Simulation summary

methylated a-SiO2 (SiOCH model) with 2.8 Si-CH3 and 1.4 OH per nm², reaction OH* + Si(OH)(OtBu)3 → C12H27O4Si* + H2O (Si(OH)(OtBu)3 = tris(tert-butoxy)(hydroxy)silane), cell footprint 1.45 nm² / r²SCAN+rVV10 (remark: one patch of a glass that a learned potential made; the slab may have a lower form) / dTS(H–O) of the bond formed in the reaction: 1.15 angstrom / dTS(Si–O) of the bond formed in the reaction: 1.87 angstrom / dTS(O–H) of the bond cleaved in the reaction: 1.28 angstrom / dTS(Si–O) of the bond cleaved in the reaction: 1.81 angstrom / lower bound on the saddle-point imaginary frequency: 959 1/cm